Formula; Space group; Theory; Result
Zn3Au2AgSc2; P-4m2; r2SCAN meta-GGA; "Bader volume averaged over Sc sites 10.6 Å^3; Bader volume averaged over Ag sites 19.7 Å^3; Bader volume averaged over Au sites 24.4 Å^3; Bader volume averaged over Zn sites 15.2 Å^3"
Ga6TaHf; P4/mmm; r2SCAN meta-GGA; "Bader volume averaged over Hf sites 14.6 Å^3; Bader volume averaged over Ta sites 16.5 Å^3; Bader volume averaged over Ga sites 16.3 Å^3"
NpPb2RbBr8; P2/m; r²SCAN+U; "Bader volume averaged over Rb sites 28.5 Å^3; Bader volume averaged over Pb sites 26.8 Å^3; Bader volume averaged over Np sites 22.4 Å^3; Bader volume averaged over Br sites 43.1 Å^3"
Sr2Cu5Zn5; Pmmm; r2SCAN meta-GGA; "Bader volume averaged over Sr sites 18.2 Å^3; Bader volume averaged over Cu sites 17.1 Å^3; Bader volume averaged over Zn sites 16.3 Å^3"
Rb3RhO3; Cmcm; r2SCAN meta-GGA; "Bader volume averaged over Rb sites 26.3 Å^3; Bader volume averaged over Rh sites 22.2 Å^3; Bader volume averaged over O sites 17.8 Å^3"
Zn6CaBa2; P6/mmm; r2SCAN meta-GGA; "Bader volume averaged over Ba sites 28.6 Å^3; Bader volume averaged over Ca sites 16.6 Å^3; Bader volume averaged over Zn sites 27.1 Å^3"
Sn2Cu4Ba; I4/mcm; r2SCAN meta-GGA; "Bader volume averaged over Ba sites 26.1 Å^3; Bader volume averaged over Cu sites 15.0 Å^3; Bader volume averaged over Sn sites 24.7 Å^3"
6H-CdI2; P-3m1; r²SCAN+rVV10; "Bader volume averaged over Cd sites 18.6 Å^3; Bader volume averaged over I sites 44.4 Å^3"
IrNbTa2; Fm-3m; r2SCAN meta-GGA; "Bader volume averaged over Ta sites 14.4 Å^3; Bader volume averaged over Nb sites 15.7 Å^3; Bader volume averaged over Ir sites 22.1 Å^3"
AlZnPtRu; F-43m; r2SCAN meta-GGA; "Bader volume averaged over Ru sites 18.2 Å^3; Bader volume averaged over Pt sites 21.2 Å^3; Bader volume averaged over Zn sites 9.9 Å^3; Bader volume averaged over Al sites 4.9 Å^3"
Ag2Pd8Ni; C2/m; r2SCAN meta-GGA; "Bader volume averaged over Ni sites 11.2 Å^3; Bader volume averaged over Pd sites 15.5 Å^3; Bader volume averaged over Ag sites 15.1 Å^3"
Bi2AsO6H; Cm; r2SCAN meta-GGA; "Bader volume averaged over Bi sites 18.9 Å^3; Bader volume averaged over H sites 2.1 Å^3; Bader volume averaged over As sites 6.6 Å^3; Bader volume averaged over O sites 13.5 Å^3"
SnInF7; P2_1/c; r2SCAN meta-GGA; "Bader volume averaged over In sites 10.4 Å^3; Bader volume averaged over Sn sites 9.2 Å^3; Bader volume averaged over F sites 14.0 Å^3"
Tl3InSe2; C2/m; r²SCAN+rVV10; "Bader volume averaged over Tl sites 31.9 Å^3; Bader volume averaged over In sites 28.3 Å^3; Bader volume averaged over Se sites 30.5 Å^3"
Zn2CaSrF8; I-4; r2SCAN meta-GGA; "Bader volume averaged over Sr sites 15.6 Å^3; Bader volume averaged over Ca sites 11.4 Å^3; Bader volume averaged over Zn sites 10.0 Å^3; Bader volume averaged over F sites 14.4 Å^3"
CuPtCa2; P2_1/m; r2SCAN meta-GGA; "Bader volume averaged over Ca sites 14.9 Å^3; Bader volume averaged over Pt sites 36.1 Å^3; Bader volume averaged over Cu sites 26.5 Å^3"
Zn4Au2Sc; P4_2/mnm; r2SCAN meta-GGA; "Bader volume averaged over Sc sites 12.2 Å^3; Bader volume averaged over Au sites 25.2 Å^3; Bader volume averaged over Zn sites 13.7 Å^3"
Mg6Zn2Ga; Immm; r2SCAN meta-GGA; "Bader volume averaged over Mg sites 9.1 Å^3; Bader volume averaged over Zn sites 38.2 Å^3; Bader volume averaged over Ga sites 47.5 Å^3"
Mo5Nb6Ta; Cmmm; r2SCAN meta-GGA; "Bader volume averaged over Ta sites 17.8 Å^3; Bader volume averaged over Nb sites 15.4 Å^3; Bader volume averaged over Mo sites 18.5 Å^3"
Hf4C2BiAs; P-6m2; r2SCAN meta-GGA; "Bader volume averaged over Hf sites 13.3 Å^3; Bader volume averaged over C sites 14.9 Å^3; Bader volume averaged over Bi sites 29.7 Å^3; Bader volume averaged over As sites 22.9 Å^3"
Nb6P2N; C2/m; r2SCAN meta-GGA; "Bader volume averaged over Nb sites 15.0 Å^3; Bader volume averaged over P sites 17.6 Å^3; Bader volume averaged over N sites 10.2 Å^3"
CsSbBr4; P21/c; r²SCAN+rVV10; "Bader volume averaged over Cs sites 39.2 Å^3; Bader volume averaged over Sb sites 23.0 Å^3; Bader volume averaged over Br sites 40.0 Å^3"
Pt7Y; Fm-3m; r2SCAN meta-GGA; "Bader volume averaged over Y sites 11.7 Å^3; Bader volume averaged over Pt sites 16.9 Å^3"
MgAg2F4; Cmmm; r2SCAN meta-GGA; "Bader volume averaged over Ag sites 20.0 Å^3; Bader volume averaged over Mg sites 4.4 Å^3; Bader volume averaged over F sites 13.9 Å^3"